Calculations on ScRu2B3 [Cmcm] with r²SCAN yield a mean interband ε″ (800–2500 nm) of 20.

With r2SCAN+U, we obtain for Fe38O39 [P-1] an E_above_hull of 26 meV atom⁻¹ and a mass density of 5.77 g/cm^3.

Calculations on the strontium aluminum silicide Sr<sub>5</sub>Al<sub>2</sub>Si<sub>7</sub> [C2/m, monoclinic] with r²SCAN yield an E<sub>form</sub> of -0.44 eV atom⁻¹.

Calculations on the rubidium barium cadmium fluoride Rb<sub>2</sub>BaCdF<sub>6</sub> [P2<sub>1</sub>/c, monoclinic] with r²SCAN yield a Cd–F nearest-neighbor distance of 2.24 Å, a Ba–F nearest-neighbor distance of 2.55 Å and a Rb–F nearest-neighbor distance of 2.80 Å.

Calculations on Nb<sub>2</sub>FeCo<sub>9</sub> intermetallic [P4/mmm, tetragonal] with r²SCAN yield a g(E<sub>F</sub>) of 0.47 per eV per atom.

Calculations on SrPd<sub>2</sub>GeSi [P4/nmm, tetragonal] with r²SCAN yield a number of 3p electrons per silicon atom in filled states of 3.0 and an occupied Si 3p band center relative to the Fermi level of -3.17 eV.

Calculations on LiY<sub>3</sub>Si<sub>2</sub>O<sub>8</sub>F<sub>2</sub> [C2/c, monoclinic] with r²SCAN yield a Si–O nearest-neighbor distance of 1.62 Å, a Li–O nearest-neighbor distance of 2.12 Å and an Y–F nearest-neighbor distance of 2.21 Å.

Calculations on the strontium calcium ruthenium oxide SrCa<sub>3</sub>Ru<sub>4</sub>O<sub>12</sub> [Pm, monoclinic] with r²SCAN yield a number of 4d electrons per ruthenium atom in filled states of 5.9, an occupied Ru 4d band center relative to the Fermi level of -4.08 eV, a number of 2p electrons per oxygen atom in filled states of 5.0 and an occupied O 2p band center relative to the Fermi level of -4.49 eV.